| Formula | Space group | Case | Functional | Largest shift of a host atom [Å] |
|---|---|---|---|---|
| orthorhombic BaScCuTe3 | Cmcm | neutral interstitial scandium, calculated in a cell of 36 atoms | DFT (r2SCAN) | 0.319 |